Calculated properties

Ti3Fe3Sn2 [P-6m2] / GGA-PBEsol / net magnetic moment μ: 0.58 μ_B/atom
ZrNbSiGe [Pmm2], P = 3 GPa / DFT-LDA / calculated E_g: 0.00 eV
Pt3Fe [Pm-3m], on the lattice of Co3Fe / EAM (force field) (remark: without LO-TO splitting) / highest Γ-point phonon frequency: 296 cm^-1
LiCo6P4 [P-6m2], ε_biax = -3% in the (11-20) plane / GGA-PBE / N(E) within ~0.4 eV of E_F: 0.577 states/eV per atom / mean in-plane normal stress in the tension-positive convention: -12.01 GPa
ZrGeSi2O8 [Cmm2] / GGA-PBEsol / mean atomic volume: 9.4 Å3/atom
CsLiWO4 [I-4] / HSE06@PBE / calculated minimum direct band gap: 6.179 eV
TiMo6Al [Pm-3], +3% [111] uniaxial strain / LDA (VWN) / N(E) within ~0.2 eV of E_F: 0.712 states/eV per atom
calcite-type ScBO3 [R-3c] / GGA-PBE / harmonic average of the effective mass of holes over crystal directions: 1.711 mₑ